DFT results

Q: What does r2SCAN+rVV10 give for BaPtSb2 (P2/m)?
A: The Pt–Sb nearest-neighbor distance is 2.68 angstrom and the Ba–Pt nearest-neighbor distance is 3.17 angstrom.

Q: What does r2SCAN+rVV10 give for monoclinic BaSr2Al2Sb4 (C2/m, No. 12)?
A: The Al–Sb nearest-neighbor distance is 2.68 angstrom, the Sr–Sb nearest-neighbor distance is 3.36 angstrom and the Ba–Sb nearest-neighbor distance is 3.39 angstrom.

Task: estimate the r2SCAN+rVV10 result for C28H12F2I2N4S12 (P-1).
Answer: C–H nearest-neighbor distance 1.08 angstrom, C–N nearest-neighbor distance 1.16 angstrom, NN C–C separation 1.34 angstrom, C–F nearest-neighbor distance 1.35 angstrom, C–S nearest-neighbor distance 1.73 angstrom and C–I nearest-neighbor distance 2.08 angstrom

Q: What does r²SCAN give for rhombohedral Am6MoO12 (R-3, No. 148)?
A: The Mo–O nearest-neighbor distance is 1.96 angstrom and the Am–O nearest-neighbor distance is 2.23 angstrom.

Task: estimate the r2SCAN+rVV10 result for tetragonal AgCuZnSiTe4 (I-4, No. 82).
Answer: Cu–Te nearest-neighbor distance 2.55 angstrom, Si–Te nearest-neighbor distance 2.55 angstrom, Zn–Te nearest-neighbor distance 2.68 angstrom and Ag–Te nearest-neighbor distance 2.72 angstrom

Task: estimate the r²SCAN result for tetragonal BaCuZnSi2 (I-4m2, No. 119).
Answer: NN Si–Si separation 2.49 angstrom, Cu–Si nearest-neighbor distance 2.55 angstrom, Zn–Si nearest-neighbor distance 2.55 angstrom and Ba–Si nearest-neighbor distance 3.34 angstrom

Q: What does r²SCAN give for hexagonal CaRh3SnGe (P-6m2, No. 187)?
A: The Rh–Ge nearest-neighbor distance is 2.50 angstrom, the Rh–Sn nearest-neighbor distance is 2.60 angstrom and the Ca–Sn nearest-neighbor distance is 3.32 angstrom.

Task: estimate the r2SCAN+U result for Pu3O8 (Cmc21).
Answer: Pu–O nearest-neighbor distance 1.85 angstrom

Q: What does r²SCAN give for Y2RuGa3 (P63/mmc)?
A: The Ru–Ga nearest-neighbor distance is 2.66 angstrom and the Y–Ga nearest-neighbor distance is 3.07 angstrom.

Task: estimate the r²SCAN result for tetragonal CaPd4In8 (I4/mmm, No. 139).
Answer: Pd–In nearest-neighbor distance 2.81 angstrom and Ca–In nearest-neighbor distance 3.24 angstrom

Task: estimate the r2SCAN+U result for rhombohedral Cr2W3O12 (R-3, No. 148).
Answer: W–O nearest-neighbor distance 1.77 angstrom and Cr–O nearest-neighbor distance 1.95 angstrom

Q: What does r²SCAN give for monoclinic RbKRuO4 (P2_1/m, No. 11)?
A: The Ru–O nearest-neighbor distance is 1.77 angstrom, the K–O nearest-neighbor distance is 2.66 angstrom and the Rb–O nearest-neighbor distance is 2.90 angstrom.

Q: What does r²SCAN give for La4PtSn8 (Pmm2)?
A: The Pt–Sn nearest-neighbor distance is 2.62 angstrom, the NN Sn–Sn separation is 2.90 angstrom and the La–Sn nearest-neighbor distance is 3.32 angstrom.

Task: estimate the r²SCAN result for tetragonal LaMgRh2 (P4/mmm, No. 123).
Answer: La–Rh nearest-neighbor distance 2.90 angstrom and Mg–Rh nearest-neighbor distance 2.90 angstrom

Q: What does r2SCAN+rVV10 give for Ni5SiTe2 (I4/mmm)?
A: The NN Ni–Ni separation is 2.42 angstrom, the Ni–Si nearest-neighbor distance is 2.42 angstrom and the Ni–Te nearest-neighbor distance is 2.49 angstrom.

Q: What does r²SCAN give for orthorhombic WCoRh2 (Amm2, No. 38)?
A: The Co–Rh nearest-neighbor distance is 2.60 angstrom, the W–Rh nearest-neighbor distance is 2.61 angstrom and the NN Rh–Rh separation is 2.64 angstrom.